{"compound": "TiTa₂Pt", "space_group": "Ama2, No. 40", "method": "HSE06", "D(E) averaged from about 0.2 eV below to about 0.2 eV above E_F [states/eV per atom]": 0.358}
{"compound": "MgGa2O4", "space_group": "Cmcm", "method": "MACE-MPA-0+D3(BJ) (machine-learned potential)", "ΔH_f [eV per atom]": -2.29}
{"compound": "Mg₄SSe₂Te", "space_group": "P4̄m2, No. 115", "method": "PBEsol", "Voigt–Reuss–Hill shear modulus [GPa]": 14.11, "aggregate Young's modulus Y (VRH) [GPa]": 38.42, "second-order elastic constant C11 [GPa]": 71.78, "second-order elastic constant C12 [GPa]": 29.40, "second-order elastic constant C13 [GPa]": 41.23}
{"compound": "NbV2S3", "space_group": "R32", "method": "LDA", "mean atomic volume [Å^3/atom]": 13.4}
{"compound": "NbCu2", "space_group": "P6/mmm", "method": "HISS+SOC", "remark": "without LO-TO splitting", "highest optical phonon frequency at Γ [cm-1]": 243}
{"compound": "Be3CdSe2Te2", "space_group": "C2", "method": "TM", "calculated band gap [eV]": 2.21}
{"compound": "Cs₂Na₂OIBr", "space_group": "I4mm, No. 107", "method": "r2SCAN+D3(BJ)-ATM", "static dielectric constant κ": 7.5}
{"compound": "RbCa₂Cl₅", "space_group": "Immm, No. 71", "system": "at 3 GPa", "method": "PBEsol", "lowest zone-center optical phonon frequency (negative if imaginary) [cm-1]": 65.98, "average high-frequency dielectric constant": 3.156, "static refractive index n(0) averaged over directions": 1.776}
{"compound": "Nb₅Pb", "space_group": "P2/m, No. 10", "method": "PET-OMat-S (machine-learned potential)", "highest Γ-point phonon frequency of the simulation cell [cm-1]": 226.3}
{"compound": "Sr₂Si₂AsP₃", "space_group": "C2, No. 5", "method": "HSE06", "calculated band gap [eV]": 1.88}
{"compound": "KSe", "space_group": "Cmce, No. 64", "method": "PBEsol", "D_calc [g cm⁻³]": 2.925, "average distance from each atom to its closest neighbor [Å]": 2.825, "a-axis lattice constant [Å]": 8.754, "length of lattice vector b [Å]": 9.172, "cell length c [Å]": 6.679, "⟨d_NN⟩ (K site, 6-fold coordination) [Å]": 3.300}
{"compound": "Rb₂TlInO₄", "space_group": "P2/m, No. 10", "method": "r2SCAN0", "calculated minimum direct band gap [eV]": 3.697}
{"compound": "YScCSe", "space_group": "P3̄m1, No. 164", "method": "PET-MAD-S 1.6 (machine-learned potential)", "mean atomic volume [Å^3/atom]": 18.3}
{"compound": "Li₂Ag₂TiSe₄", "space_group": "C222, No. 21", "method": "rMS-RPBEl", "hole eff. mass (directional harmonic avg.) [m0]": 0.647}
{"compound": "MgZn₂S₂Te", "space_group": "Imm2, No. 44", "system": "-1.6% uniaxial strain along [100]", "method": "r2SCAN", "mean atomic volume [Å^3/atom]": 23.3}
{"compound": "YTiP₂", "space_group": "R3̄m, No. 166", "method": "r2SCAN+SOC", "mean atomic volume [Å^3/atom]": 18.8}
{"compound": "B20 RuGe", "space_group": "P213", "system": "+0.5% uniaxial strain along [110]", "method": "r2SCAN", "strain-induced change in total energy [meV per atom]": 0.271, "uniaxial stress σ (positive in tension) [GPa]": 1.207}
{"compound": "HfCuIn", "space_group": "Immm, No. 71", "method": "PET-OMAD-S (machine-learned potential)", "remark": "without LO-TO splitting", "highest optical phonon frequency at Γ [cm-1]": 213}
{"compound": "Ga₅P₂Sb₃", "space_group": "I4̄m2, No. 119", "method": "PBEsol", "remark": "without LO-TO splitting", "highest optical phonon frequency at Γ [cm-1]": 330}
{"compound": "Ti₂Ru", "space_group": "I4/mmm, No. 139", "method": "optB88-vdW", "D(E) averaged from about 0.2 eV below to about 0.2 eV above E_F [states/eV per atom]": 0.982, "mean carrier speed at the Fermi energy [10⁵ m/s]": 3.150}
{"compound": "SrMg₄Sc", "space_group": "F4̄3m, No. 216", "method": "BEEF-vdW", "D(E) averaged from about 0.2 eV below to about 0.2 eV above E_F [states/eV per atom]": 0.863, "Voigt–Reuss–Hill shear modulus [GPa]": 19.01, "aggregate Young's modulus Y (VRH) [GPa]": 48.00, "second-order elastic constant C11 [GPa]": 50.63, "second-order elastic constant C12 [GPa]": 25.18, "second-order elastic constant C44 [GPa]": 24.89}
{"compound": "Ti₂ZrVGe₂", "space_group": "P4̄m2, No. 115", "system": "-1.5% biaxial strain in the (001) plane, other dimensions held", "method": "r2SCAN", "D(E) averaged from about 0.2 eV below to about 0.2 eV above E_F [states/eV per atom]": 0.828}
{"compound": "Hf₂N₂AtBr", "space_group": "C2/c, No. 15", "method": "LAK", "remark": "doubtful: it includes the strain energy of another functional's geometry", "ΔH_f [eV per atom]": -1.84}
{"compound": "Sc₃Mn₂Zn", "space_group": "P4/mmm, No. 123", "method": "r2SCAN", "remark": "doubtful", "mean atomic volume [Å^3/atom]": 19.2}